Calculated properties

FeAu2Ni (P4/mmm); DFT (PBEsol) (remark: not the ground state); density of states N(E) averaged over approximately EF ± 0.2 eV: 1.315 states/eV per atom; mean Fermi velocity ⟨vF⟩: 2.413 10⁵ m/s; spin polarisation near the Fermi level: -74.50 %; largest local spin magnetic moment μ_spin: 2.955 μB